Relaxed structures from a DFT study of atomic H adsorbed on Si-terminated CoSi2(111) precovered with 3.4 (EtCp) per nm²

They can include metastable forms and reference structures, such as a clean host or a free molecule. Learned potentials proposed many of the starting structures, and made any amorphous part.

A slab (C35Co48H46Si96), relaxed in rev-vdW-DF2 with the first 72 atoms held:
225
Lattice="13.1029 0 0 -6.5515 11.3475 0 0 0 30" pbc="T T F"
Si 4.368 0 6
Si 10.919 0 6
Si 1.092 1.891 6
Si 7.643 1.891 6
Si -2.184 3.783 6
Si 4.368 3.783 6
Si 1.092 5.674 6
Si 7.643 5.674 6
Si -2.184 7.565 6
Si 4.368 7.565 6
Si -5.46 9.456 6
Si 1.092 9.456 6
Co 2.184 0 6.772
Co 8.735 0 6.772
Co -1.092 1.891 6.772
Co 5.46 1.891 6.772
Co 2.184 3.783 6.772
Co 8.735 3.783 6.772
Co -1.092 5.674 6.772
Co 5.459 5.674 6.772
Co -4.368 7.565 6.772
Co 2.184 7.565 6.772
Co -1.092 9.456 6.772
Co 5.459 9.456 6.772
Si 0 0 7.544
Si 6.551 0 7.544
Si 3.276 1.891 7.544
Si 9.827 1.891 7.544
Si 0 3.783 7.544
Si 6.551 3.783 7.544
Si -3.276 5.674 7.544
Si 3.276 5.674 7.544
Si 0 7.565 7.544
Si 6.551 7.565 7.544
Si -3.276 9.456 7.544
Si 3.276 9.456 7.544
Si 2.184 0 9.088
Si 8.735 0 9.088
Si -1.092 1.891 9.088
Si 5.46 1.891 9.088
Si 2.184 3.783 9.088
Si 8.735 3.783 9.088
Si -1.092 5.674 9.088
Si 5.459 5.674 9.088
Si -4.368 7.565 9.088
Si 2.184 7.565 9.088
Si -1.092 9.456 9.088
Si 5.459 9.456 9.088
Co 0 0 9.861
Co 6.551 0 9.861
Co 3.276 1.891 9.861
Co 9.827 1.891 9.861
Co 0 3.783 9.861
Co 6.551 3.783 9.861
Co -3.276 5.674 9.861
Co 3.276 5.674 9.861
Co 0 7.565 9.861
Co 6.551 7.565 9.861
Co -3.276 9.456 9.861
Co 3.276 9.456 9.861
Si 4.368 0 10.633
Si 10.919 0 10.633
Si 1.092 1.891 10.633
Si 7.643 1.891 10.633
Si -2.184 3.783 10.633
Si 4.368 3.783 10.633
Si 1.092 5.674 10.633
Si 7.643 5.674 10.633
Si -2.184 7.565 10.633
Si 4.368 7.565 10.633
Si -5.46 9.456 10.633
Si 1.092 9.456 10.633
Si -0.009 0.02 12.16
Si 3.265 1.896 12.179
Si 9.802 1.905 12.185
Si 0.001 3.814 12.18
Si 6.546 3.774 12.165
Si -3.269 5.687 12.17
Si 3.266 5.659 12.187
Si 0.001 7.561 12.182
Si 6.529 7.571 12.179
Si -3.253 9.47 12.173
Si 3.27 9.465 12.17
Si 0.018 11.324 12.185
Co 10.907 0.014 12.939
Co 1.077 1.913 12.941
Co -2.18 3.8 12.932
Co 7.632 5.671 12.909
Co -5.452 9.471 12.923
Co 4.395 0.032 12.955
Co 7.607 1.884 12.972
Co 4.376 3.755 12.961
Co 1.091 5.698 12.992
Co -2.169 7.569 12.962
Co 4.329 7.566 12.97
Co 1.109 9.427 12.966
Si 2.183 0.018 13.641
Si 5.462 9.471 13.62
Si -1.101 1.911 13.698
Si 2.178 3.793 13.69
Si 8.736 3.792 13.661
Si 5.459 5.669 13.651
Si -4.363 7.567 13.659
Si -1.09 9.453 13.696
Si 2.181 11.343 13.697
Si 5.461 1.898 13.809
Si -1.1 5.685 13.765
Si 2.165 7.564 13.817
Si 10.943 0.04 15.245
Si -2.159 3.778 15.239
Si 7.655 5.666 15.197
Si -5.404 9.477 15.225
Si 4.4 0.046 15.267
Si 1.015 1.911 15.256
Si 7.588 1.925 15.29
Si 4.415 3.752 15.271
Si 1.05 5.736 15.336
Si -2.217 7.558 15.316
Si 4.294 7.596 15.275
Si 1.091 9.42 15.286
Co 2.22 0.009 15.906
Co 8.764 3.804 15.936
Co 5.447 5.686 15.921
Co 8.705 7.551 15.945
Co 5.497 9.467 15.869
Co 8.724 0.004 15.98
Co 2.192 3.821 15.959
Co -1.117 9.485 15.966
Co 11.965 1.91 16.068
Co -1.127 5.639 16.114
Co 5.451 1.932 16.329
Co 2.157 7.615 16.282
Si 6.535 7.567 16.481
Si 3.139 1.905 16.56
Si 9.77 1.906 16.578
Si 3.304 5.655 16.622
Si 0.013 11.302 16.621
Si 3.383 9.568 16.719
Si -6.494 11.314 16.691
Si 0.075 3.801 16.806
Si 6.634 3.922 16.771
Si -3.286 9.48 16.822
Si 9.776 5.653 16.851
Si -0.157 7.595 16.865
H -1.673 5.493 17.561
C 8.086 7.581 17.929
C 11.937 1.823 18.136
C 2.327 8.297 18.203
C 5.308 2.681 18.28
C 2.75 6.883 18.362
H 7.081 7.541 18.441
C 12.755 0.572 18.51
C 5.718 1.306 18.491
H 4.288 3.033 18.459
C 8.865 6.374 18.498
H 1.351 8.652 18.527
C -4.318 8.83 18.472
H 10.96 1.81 18.65
C -0.328 3.035 18.581
H -1.686 7.547 18.613
H -4.997 9.686 18.618
H 4.973 0.528 18.692
C 6.445 3.562 18.72
H 8.199 5.533 18.747
H 1.991 6.181 18.723
C 3.456 9.159 18.681
C -0.608 7.697 18.804
H 5.62 11.139 19.02
H -0.909 3.789 19.141
C 4.03 6.95 19.087
C 7.007 1.357 19.185
H 9.372 3.494 19.198
H 2.349 3.917 19.243
H -0.695 9.933 19.192
H 3.205 10.087 19.211
C 0.803 1.102 19.28
C 0.818 2.458 19.338
C 7.427 2.65 19.334
H 6.2 4.489 19.254
C 4.419 8.245 19.301
H 4.561 6.064 19.436
H 7.559 0.471 19.5
H -0.117 5.59 19.506
C -0.403 8.955 19.567
H 6.348 9.148 19.555
H 1.563 0.458 19.728
C -0.1 6.654 19.728
C -3.604 6.971 19.707
C -3.702 8.327 19.732
C 8.687 3.121 19.988
C 1.827 3.324 20.024
H 9.66 1.181 20.24
C 5.545 8.709 20.172
H 3.41 1.841 20.301
H -3.138 6.367 20.488
H 6.571 6.805 20.53
H 8.455 4.006 20.61
H 1.295 4.072 20.641
H -2.604 9.973 20.553
C 9.393 2.067 20.838
C 0.158 8.682 20.785
H 5.17 9.553 20.783
C 2.844 2.581 20.888
C 0.351 7.241 20.873
C -3.384 9.255 20.864
H -4.287 9.874 21.041
C 6.118 7.634 21.095
H 10.324 2.467 21.267
H 3.571 3.28 21.328
H 2.585 10.053 21.308
H 0.155 10.663 21.582
H 8.75 1.728 21.664
H 2.346 2.044 21.71
H 0.792 6.723 21.728
H 5.33 7.214 21.74
H 6.905 8.054 21.738
C 0.51 9.658 21.866
H -2.073 7.963 22.027
C -2.979 8.568 22.165
C 2.013 9.707 22.18
H 2.395 8.711 22.45
H -3.78 7.902 22.522
H -0.033 9.386 22.789
H -2.779 9.31 22.951
H 2.22 10.39 23.017

A slab (C35Co48H46Si96), relaxed in rev-vdW-DF2 with the first 72 atoms held:
225
Lattice="13.1029 0 0 -6.5515 11.3475 0 0 0 30" pbc="T T F"
Si 4.368 0 6
Si 10.919 0 6
Si 1.092 1.891 6
Si 7.643 1.891 6
Si -2.184 3.783 6
Si 4.368 3.783 6
Si 1.092 5.674 6
Si 7.643 5.674 6
Si -2.184 7.565 6
Si 4.368 7.565 6
Si -5.46 9.456 6
Si 1.092 9.456 6
Co 2.184 0 6.772
Co 8.735 0 6.772
Co -1.092 1.891 6.772
Co 5.46 1.891 6.772
Co 2.184 3.783 6.772
Co 8.735 3.783 6.772
Co -1.092 5.674 6.772
Co 5.459 5.674 6.772
Co -4.368 7.565 6.772
Co 2.184 7.565 6.772
Co -1.092 9.456 6.772
Co 5.459 9.456 6.772
Si 0 0 7.544
Si 6.551 0 7.544
Si 3.276 1.891 7.544
Si 9.827 1.891 7.544
Si 0 3.783 7.544
Si 6.551 3.783 7.544
Si -3.276 5.674 7.544
Si 3.276 5.674 7.544
Si 0 7.565 7.544
Si 6.551 7.565 7.544
Si -3.276 9.456 7.544
Si 3.276 9.456 7.544
Si 2.184 0 9.088
Si 8.735 0 9.088
Si -1.092 1.891 9.088
Si 5.46 1.891 9.088
Si 2.184 3.783 9.088
Si 8.735 3.783 9.088
Si -1.092 5.674 9.088
Si 5.459 5.674 9.088
Si -4.368 7.565 9.088
Si 2.184 7.565 9.088
Si -1.092 9.456 9.088
Si 5.459 9.456 9.088
Co 0 0 9.861
Co 6.551 0 9.861
Co 3.276 1.891 9.861
Co 9.827 1.891 9.861
Co 0 3.783 9.861
Co 6.551 3.783 9.861
Co -3.276 5.674 9.861
Co 3.276 5.674 9.861
Co 0 7.565 9.861
Co 6.551 7.565 9.861
Co -3.276 9.456 9.861
Co 3.276 9.456 9.861
Si 4.368 0 10.633
Si 10.919 0 10.633
Si 1.092 1.891 10.633
Si 7.643 1.891 10.633
Si -2.184 3.783 10.633
Si 4.368 3.783 10.633
Si 1.092 5.674 10.633
Si 7.643 5.674 10.633
Si -2.184 7.565 10.633
Si 4.368 7.565 10.633
Si -5.46 9.456 10.633
Si 1.092 9.456 10.633
Si -0.007 0.018 12.16
Si 3.267 1.894 12.179
Si 9.803 1.903 12.185
Si 0.003 3.812 12.18
Si 6.547 3.772 12.165
Si -3.268 5.685 12.171
Si 3.268 5.656 12.187
Si 0.002 7.559 12.183
Si 6.531 7.569 12.179
Si -3.252 9.468 12.173
Si 3.271 9.463 12.17
Si 0.019 11.322 12.185
Co 10.908 0.012 12.939
Co 1.079 1.91 12.94
Co -2.178 3.797 12.932
Co 7.633 5.668 12.909
Co -5.451 9.469 12.923
Co 4.396 0.03 12.955
Co 7.608 1.882 12.972
Co 4.378 3.752 12.962
Co 1.092 5.696 12.992
Co -2.167 7.566 12.963
Co 4.33 7.563 12.97
Co 1.111 9.425 12.967
Si 2.184 0.016 13.641
Si 5.464 9.469 13.62
Si -1.099 1.909 13.698
Si 2.179 3.791 13.691
Si 8.738 3.789 13.66
Si 5.461 5.666 13.652
Si -4.361 7.565 13.659
Si -1.088 9.45 13.697
Si 2.183 11.341 13.697
Si 5.463 1.895 13.809
Si -1.098 5.682 13.765
Si 2.167 7.561 13.817
Si 10.945 0.035 15.244
Si -2.156 3.774 15.239
Si 7.658 5.661 15.197
Si -5.401 9.472 15.225
Si 4.403 0.041 15.266
Si 1.018 1.906 15.256
Si 7.59 1.92 15.291
Si 4.417 3.747 15.272
Si 1.053 5.731 15.336
Si -2.213 7.554 15.316
Si 4.298 7.591 15.274
Si 1.094 9.416 15.286
Co 2.223 0.004 15.906
Co 8.767 3.799 15.935
Co 5.451 5.681 15.921
Co 8.708 7.546 15.946
Co 5.5 9.461 15.868
Co 2.194 3.817 15.959
Co -1.113 9.48 15.967
Co 2.175 11.346 15.981
Co 11.968 1.904 16.067
Co -1.124 5.635 16.114
Co 5.453 1.927 16.329
Co 2.161 7.611 16.28
Si 6.539 7.561 16.482
Si 3.142 1.9 16.56
Si 9.773 1.901 16.578
Si 3.307 5.65 16.621
Si 0.016 11.297 16.623
Si 3.387 9.562 16.719
Si -6.491 11.309 16.69
Si 0.078 3.796 16.807
Si 6.637 3.915 16.773
Si 9.779 5.648 16.85
Si -3.282 9.475 16.823
Si -0.153 7.59 16.866
H -1.67 5.488 17.561
C 8.091 7.574 17.93
C 11.939 1.815 18.135
C 2.335 8.291 18.201
C 5.311 2.672 18.281
C 2.757 6.876 18.36
H 7.086 7.535 18.442
C 12.757 0.563 18.509
C 5.718 1.296 18.491
H 4.292 3.025 18.461
C 8.87 6.366 18.498
H 1.36 8.645 18.526
C -4.312 8.822 18.473
H 10.961 1.802 18.649
C -0.326 3.026 18.581
H -1.678 7.544 18.616
H -4.991 9.678 18.621
H 4.973 0.518 18.69
C 6.449 3.551 18.721
H 8.205 5.525 18.747
H 1.998 6.175 18.723
C 3.465 9.152 18.681
C -0.598 7.686 18.806
H 5.621 11.13 19.018
H -0.908 3.779 19.141
C 4.038 6.943 19.085
C 7.007 1.344 19.185
H 9.376 3.479 19.2
H 2.35 3.909 19.246
H -0.669 9.921 19.209
H 3.214 10.08 19.211
C 0.804 1.093 19.28
C 0.82 2.449 19.339
C 7.43 2.637 19.334
H 6.206 4.477 19.257
C 4.428 8.238 19.299
H 4.569 6.056 19.433
H 7.558 0.458 19.5
H -0.117 5.572 19.492
C -0.384 8.938 19.578
H 6.357 9.141 19.55
H 1.563 0.449 19.729
C -0.094 6.634 19.722
C -3.596 6.962 19.705
C -3.693 8.319 19.73
C 8.691 3.104 19.989
C 1.829 3.314 20.026
H 9.66 1.16 20.232
C 5.555 8.701 20.169
H 3.411 1.83 20.3
H -3.128 6.358 20.485
H 6.581 6.796 20.52
H -2.587 9.962 20.548
H 8.461 3.986 20.616
H 1.296 4.061 20.644
C 9.396 2.044 20.834
C 0.178 8.653 20.793
H 5.182 9.543 20.782
C 2.845 2.569 20.888
C 0.362 7.21 20.871
C -3.369 9.246 20.861
H -4.269 9.868 21.04
C 6.131 7.625 21.088
H 10.328 2.441 21.264
H 3.572 3.268 21.329
H 2.617 9.999 21.32
H 0.194 10.629 21.603
H 8.753 1.703 21.659
H 2.348 2.031 21.709
H 0.802 6.684 21.72
H 5.346 7.205 21.736
H 6.922 8.043 21.727
C 0.54 9.619 21.88
H -2.06 7.949 22.022
C -2.963 8.558 22.161
C 2.044 9.651 22.192
H -3.766 7.896 22.521
H 2.417 8.65 22.453
H -0.005 9.345 22.802
H -2.758 9.3 22.947
H 2.259 10.326 23.034

A slab (C35Co48H46Si96), relaxed in rev-vdW-DF2 with the first 72 atoms held:
225
Lattice="13.1029 0 0 -6.5515 11.3475 0 0 0 30" pbc="T T F"
Si 4.368 0 6
Si 10.919 0 6
Si 1.092 1.891 6
Si 7.643 1.891 6
Si -2.184 3.783 6
Si 4.368 3.783 6
Si 1.092 5.674 6
Si 7.643 5.674 6
Si -2.184 7.565 6
Si 4.368 7.565 6
Si -5.46 9.456 6
Si 1.092 9.456 6
Co 2.184 0 6.772
Co 8.735 0 6.772
Co -1.092 1.891 6.772
Co 5.46 1.891 6.772
Co 2.184 3.783 6.772
Co 8.735 3.783 6.772
Co -1.092 5.674 6.772
Co 5.459 5.674 6.772
Co -4.368 7.565 6.772
Co 2.184 7.565 6.772
Co -1.092 9.456 6.772
Co 5.459 9.456 6.772
Si 0 0 7.544
Si 6.551 0 7.544
Si 3.276 1.891 7.544
Si 9.827 1.891 7.544
Si 0 3.783 7.544
Si 6.551 3.783 7.544
Si -3.276 5.674 7.544
Si 3.276 5.674 7.544
Si 0 7.565 7.544
Si 6.551 7.565 7.544
Si -3.276 9.456 7.544
Si 3.276 9.456 7.544
Si 2.184 0 9.088
Si 8.735 0 9.088
Si -1.092 1.891 9.088
Si 5.46 1.891 9.088
Si 2.184 3.783 9.088
Si 8.735 3.783 9.088
Si -1.092 5.674 9.088
Si 5.459 5.674 9.088
Si -4.368 7.565 9.088
Si 2.184 7.565 9.088
Si -1.092 9.456 9.088
Si 5.459 9.456 9.088
Co 0 0 9.861
Co 6.551 0 9.861
Co 3.276 1.891 9.861
Co 9.827 1.891 9.861
Co 0 3.783 9.861
Co 6.551 3.783 9.861
Co -3.276 5.674 9.861
Co 3.276 5.674 9.861
Co 0 7.565 9.861
Co 6.551 7.565 9.861
Co -3.276 9.456 9.861
Co 3.276 9.456 9.861
Si 4.368 0 10.633
Si 10.919 0 10.633
Si 1.092 1.891 10.633
Si 7.643 1.891 10.633
Si -2.184 3.783 10.633
Si 4.368 3.783 10.633
Si 1.092 5.674 10.633
Si 7.643 5.674 10.633
Si -2.184 7.565 10.633
Si 4.368 7.565 10.633
Si -5.46 9.456 10.633
Si 1.092 9.456 10.633
Si 6.547 0.009 12.178
Si 3.259 1.888 12.185
Si 9.805 1.902 12.186
Si -0.008 3.782 12.17
Si 6.535 3.783 12.172
Si -3.275 5.678 12.176
Si 3.286 5.661 12.176
Si 0.017 7.559 12.178
Si 6.544 7.577 12.177
Si -3.27 9.472 12.176
Si 3.295 9.451 12.17
Si 6.547 11.34 12.172
Co 10.919 0.006 12.946
Co 1.073 1.891 12.942
Co -2.188 3.796 12.942
Co 1.095 5.661 12.94
Co 7.634 5.67 12.916
Co -2.164 7.563 12.932
Co 1.108 9.466 12.906
Co 4.373 0.03 12.979
Co 7.606 1.903 12.978
Co 4.375 3.747 12.974
Co 4.37 7.562 12.977
Co -5.454 9.458 12.988
Si -4.359 7.558 13.644
Si 2.173 0.011 13.683
Si 8.739 0.008 13.661
Si 12.002 1.898 13.697
Si 2.176 3.774 13.672
Si 8.733 3.794 13.681
Si -1.075 5.677 13.731
Si 5.457 5.669 13.67
Si 2.188 7.56 13.688
Si -1.079 9.465 13.652
Si 5.454 9.458 13.698
Si 5.451 1.889 13.82
Si -2.161 3.823 15.238
Si 7.595 5.702 15.225
Si -2.191 7.58 15.237
Si 1.14 9.471 15.184
Si 4.374 0.004 15.309
Si 10.947 0.034 15.27
Si 1.018 1.905 15.26
Si 7.577 1.941 15.29
Si 4.417 3.749 15.302
Si 1.1 5.668 15.255
Si 4.327 7.573 15.366
Si 7.637 9.427 15.364
Co 8.728 0.037 15.941
Co 2.22 3.794 15.94
Co 5.432 5.667 15.932
Co -4.344 7.535 15.902
Co -1.052 9.456 15.921
Co 8.744 3.82 15.965
Co 2.128 7.581 15.978
Co 5.432 9.473 15.967
Co -4.378 11.34 15.955
Co 11.965 1.964 16.056
Co -1.066 5.683 16.086
Co 5.461 1.901 16.313
Si 9.776 1.922 16.542
Si 3.151 1.888 16.569
Si 9.814 5.684 16.608
Si -0.006 7.603 16.589
Si 0.03 11.285 16.614
Si 6.549 11.335 16.73
Si 0.106 3.824 16.788
Si 6.604 3.918 16.776
Si 3.278 5.676 16.809
Si 6.595 7.554 16.762
Si -3.231 9.438 16.755
Si 3.249 9.504 16.773
H -1.712 5.654 17.517
C 1.565 7.626 18.014
C 11.863 2.056 18.118
C 5.371 2.555 18.287
C 5.91 1.206 18.416
C 12.536 0.738 18.493
C 2.379 6.412 18.498
C 2.338 8.87 18.483
H 10.878 2.158 18.604
H 4.34 2.798 18.563
C -0.292 3.173 18.593
H 0.607 7.62 18.599
H 5.242 0.382 18.678
C 6.451 3.506 18.716
H 5.519 6.871 18.69
C 6.442 7.484 18.727
C -3.357 9.214 18.705
H 1.685 9.722 18.733
H 1.741 5.565 18.79
H -4.441 9.026 18.781
H 11.844 0.005 18.934
H -2.611 7.08 18.941
H 5.445 9.497 18.896
C 7.209 1.344 19.084
H -0.785 3.994 19.142
H 9.38 3.683 19.208
C -2.509 8.121 19.241
H 3.2 0.041 19.324
C 0.583 1.125 19.335
C 7.518 2.66 19.279
H 2.493 3.675 19.334
H 6.163 4.411 19.265
C 6.144 8.798 19.34
H 7.829 0.498 19.379
C 0.759 2.47 19.381
H 7.883 5.897 19.52
C -2.922 10.4 19.471
C 3.201 6.977 19.605
C 3.154 8.336 19.59
H -0.403 6.122 19.727
C 7.424 6.872 19.67
H 1.22 0.39 19.827
C 8.721 3.212 19.968
C 1.83 3.224 20.099
H 9.832 1.337 20.216
H 4.087 5.124 20.226
C -1.648 8.62 20.179
H 3.7 8.97 20.289
C -1.91 10.046 20.313
C 6.832 8.923 20.503
H 3.26 1.645 20.601
H 8.391 4.041 20.614
H 1.362 4.082 20.612
C 3.954 6.15 20.612
C 7.618 7.715 20.731
C 9.499 2.201 20.81
C -0.627 6.371 20.776
H 4.965 6.566 20.759
H 0.376 8.289 20.802
H -1.604 5.927 21.015
C -0.635 7.88 21
H -1.365 10.715 20.984
C 2.665 2.424 21.096
H 10.395 2.665 21.249
H 6.812 9.78 21.181
H 9.471 5.696 21.436
H 0.128 5.883 21.409
H 8.875 1.816 21.631
H 3.366 3.083 21.629
H 2.026 1.931 21.845
H -3.736 8.192 21.835
H 2.255 5.662 21.914
C 3.261 6.1 21.982
C 8.47 7.554 21.953
H -0.821 8.094 22.07
C 8.894 6.125 22.267
H 8.017 5.481 22.436
H 3.157 7.114 22.395
H 3.848 5.5 22.694
H 7.921 7.975 22.814
H 9.525 6.086 23.166

A slab (C35Co48H46Si96), relaxed in rev-vdW-DF2 with the first 72 atoms held:
225
Lattice="13.1029 0 0 -6.5515 11.3475 0 0 0 30" pbc="T T F"
Si 4.368 0 6
Si 10.919 0 6
Si 1.092 1.891 6
Si 7.643 1.891 6
Si -2.184 3.783 6
Si 4.368 3.783 6
Si 1.092 5.674 6
Si 7.643 5.674 6
Si -2.184 7.565 6
Si 4.368 7.565 6
Si -5.46 9.456 6
Si 1.092 9.456 6
Co 2.184 0 6.772
Co 8.735 0 6.772
Co -1.092 1.891 6.772
Co 5.46 1.891 6.772
Co 2.184 3.783 6.772
Co 8.735 3.783 6.772
Co -1.092 5.674 6.772
Co 5.459 5.674 6.772
Co -4.368 7.565 6.772
Co 2.184 7.565 6.772
Co -1.092 9.456 6.772
Co 5.459 9.456 6.772
Si 0 0 7.544
Si 6.551 0 7.544
Si 3.276 1.891 7.544
Si 9.827 1.891 7.544
Si 0 3.783 7.544
Si 6.551 3.783 7.544
Si -3.276 5.674 7.544
Si 3.276 5.674 7.544
Si 0 7.565 7.544
Si 6.551 7.565 7.544
Si -3.276 9.456 7.544
Si 3.276 9.456 7.544
Si 2.184 0 9.088
Si 8.735 0 9.088
Si -1.092 1.891 9.088
Si 5.46 1.891 9.088
Si 2.184 3.783 9.088
Si 8.735 3.783 9.088
Si -1.092 5.674 9.088
Si 5.459 5.674 9.088
Si -4.368 7.565 9.088
Si 2.184 7.565 9.088
Si -1.092 9.456 9.088
Si 5.459 9.456 9.088
Co 0 0 9.861
Co 6.551 0 9.861
Co 3.276 1.891 9.861
Co 9.827 1.891 9.861
Co 0 3.783 9.861
Co 6.551 3.783 9.861
Co -3.276 5.674 9.861
Co 3.276 5.674 9.861
Co 0 7.565 9.861
Co 6.551 7.565 9.861
Co -3.276 9.456 9.861
Co 3.276 9.456 9.861
Si 4.368 0 10.633
Si 10.919 0 10.633
Si 1.092 1.891 10.633
Si 7.643 1.891 10.633
Si -2.184 3.783 10.633
Si 4.368 3.783 10.633
Si 1.092 5.674 10.633
Si 7.643 5.674 10.633
Si -2.184 7.565 10.633
Si 4.368 7.565 10.633
Si -5.46 9.456 10.633
Si 1.092 9.456 10.633
Si 6.549 0.002 12.171
Si 3.254 1.901 12.181
Si 9.825 1.885 12.177
Si 0.008 3.776 12.169
Si 6.569 3.808 12.171
Si -3.256 5.642 12.188
Si 3.267 5.701 12.176
Si -0.014 7.572 12.17
Si 6.567 7.566 12.179
Si -3.268 9.444 12.172
Si 3.27 9.486 12.172
Si -6.518 11.321 12.186
Co 4.351 0 12.924
Co 10.95 0.025 12.944
Co 7.64 1.901 12.948
Co 4.365 3.814 12.903
Co 1.083 5.676 12.932
Co 4.37 7.596 12.908
Co 1.072 1.886 12.972
Co -2.159 3.737 12.972
Co 7.68 5.695 12.983
Co -2.213 7.551 12.976
Co -5.422 9.42 12.983
Co 1.087 9.466 12.97
Si 5.446 1.902 13.622
Si 8.744 0.006 13.677
Si 2.181 3.791 13.687
Si 8.748 3.776 13.692
Si -1.09 5.664 13.667
Si 5.466 5.699 13.654
Si 2.18 7.579 13.687
Si -1.1 9.457 13.652
Si 5.475 9.466 13.679
Si -4.365 11.344 13.724
Si -1.075 1.878 13.797
Si -4.353 7.551 13.829
Si 4.4 0.005 15.241
Si 10.932 0.013 15.247
Si 4.395 3.816 15.195
Si 1.089 5.704 15.238
Si 4.355 7.607 15.192
Si 1.07 1.94 15.284
Si 7.594 1.879 15.289
Si -2.126 3.717 15.282
Si 7.641 5.686 15.315
Si -2.212 7.58 15.304
Si -5.381 9.407 15.298
Si 1.131 9.431 15.354
Co 8.768 0.005 15.947
Co 5.415 1.915 15.873
Co -1.092 5.676 15.936
Co 5.444 5.722 15.927
Co -1.076 9.457 15.905
Co 2.194 0.024 16.046
Co 2.195 3.81 15.975
Co 8.724 3.757 15.976
Co 2.229 7.529 15.991
Co 5.478 9.457 15.967
Co -1.058 1.86 16.304
Co -4.35 7.545 16.337
Si 6.594 11.243 16.542
Si 9.777 1.877 16.625
Si 3.288 1.952 16.603
Si 9.89 5.552 16.561
Si 3.298 5.66 16.606
Si 6.559 0.059 16.745
Si 6.497 3.82 16.739
Si 6.471 7.565 16.66
Si -3.181 9.546 16.73
Si 0.068 3.894 16.802
Si -0.011 7.566 16.771
Si 3.302 9.496 16.78
H 2.51 0.602 17.486
C 2.461 7.097 18.02
C -0.417 1.967 18.259
C -3.546 7.743 18.301
H -2.745 7.009 18.421
C 11.258 1.74 18.456
C 1.003 7.166 18.497
C 3.114 8.412 18.47
H 10.897 0.724 18.644
H 0.317 1.203 18.552
H 2.966 6.279 18.598
C 8.194 7.485 18.649
H 6.409 2.494 18.716
C -0.136 3.377 18.717
C 6.244 3.582 18.669
H 4.168 8.29 18.749
C -3.264 9.174 18.651
H 0.106 10.206 18.696
C -0.002 11.312 18.7
H 0.6 6.188 18.795
H 7.79 6.483 18.789
H 3.978 3.571 18.872
H -2.299 9.406 19.11
H 4.322 0.15 19.177
H 8.718 0.429 19.207
C 10.752 2.878 19.228
H 0.813 3.557 19.236
C 4.926 3.979 19.224
C -4.475 9.633 19.336
H 5.459 10.412 19.31
C -1.369 3.812 19.399
H 8.29 4.251 19.357
H -1.358 5.924 19.409
C 7.679 8.648 19.364
C 5.343 0.347 19.49
C 7.675 0.519 19.501
C 7.216 4.319 19.503
C 2.214 8.876 19.542
H 9.732 2.938 19.602
H 5.699 7.925 19.644
C 1.039 8.192 19.578
H -4.586 10.635 19.751
H 2.283 4.911 20.036
C -1.428 5.103 20.146
C 6.388 8.639 20.124
H -1.003 7.974 20.202
H 2.445 9.718 20.196
C 5.11 4.862 20.253
C 5.726 10.001 20.296
C 6.543 5.069 20.418
H 9.539 5.433 20.448
C 5.726 0.971 20.643
C 7.183 1.073 20.641
C -0.069 8.43 20.569
H 2.962 1.489 20.671
H -0.504 5.183 20.748
H -0.265 9.511 20.663
H 6.396 10.72 20.792
H 3.984 6.581 20.873
H 4.811 9.925 20.903
C -2.645 5.322 21.038
C 2.696 4.854 21.054
C 4.074 5.506 21.128
H 6.588 8.2 21.121
H 6.99 5.724 21.168
H 2.744 3.792 21.332
H 7.767 1.547 21.433
H 3.26 0.01 21.615
C 3.384 1.104 21.614
H -2.524 6.241 21.631
C 4.856 1.483 21.749
H 10.316 4.483 21.736
H 1.988 5.356 21.729
H 4.962 2.583 21.798
H 0.397 6.799 21.961
C 0.246 7.887 21.971
H 4.435 5.49 22.172
H 2.789 1.515 22.442
H 1.162 8.35 22.366
H 5.249 1.106 22.712
H -0.578 8.11 22.666
